DFT results

cubic ordered In0.25Al0.75As (space group P-43m, cubic), Bi-for-In substitution (Bi(In)), atomically ordered alloy by HSE → distance from the Bi atom to its nearest neighbour, As (charge +2) 2.68 Å, displacement of the Bi atom from the lattice site (charge +2) 0.00 Å, distance from the Bi atom to its nearest neighbour, As (charge 0) 2.80 Å, displacement of the Bi atom from the lattice site (charge 0) 0.01 Å
luzonite-type Ga0.75Al0.25As, Bi-for-Ga substitution (Bi(Ga)), atomically ordered alloy by HSE → distance from the Bi atom to its nearest neighbour, As (charge +2) 2.66 Å, displacement of the Bi atom from the lattice site (charge +2) 0.00 Å, distance from the Bi atom to its nearest neighbour, As (charge +1) 2.73 Å, displacement of the Bi atom from the lattice site (charge +1) 0.01 Å